DFT results

RPBE on rescaled r2SCAN geometries gives interstitial B in MoP (P-6m2) (under 1 bar each of B2H6 and H2, if no compound forms) (remark: not checked against measurements) a log10 of the solubility in B atoms per host atom (100 °C) of -26.2, a log10 of the solubility in B atoms per host atom (400 °C) of -12.3 and a log10 of the solubility in B atoms per host atom (800 °C) of -5.7.

DFT (r2SCAN) predicts that B in an interstitial position in AlN2Ti (I41/amd) (under 1 bar each of B2H6 and H2, if no compound forms) (remark: not checked against measurements) has a log10 of the solubility in B atoms per host atom (100 °C) of -72.9, a log10 of the solubility in B atoms per host atom (400 °C) of -38.1 and a log10 of the solubility in B atoms per host atom (800 °C) of -21.9.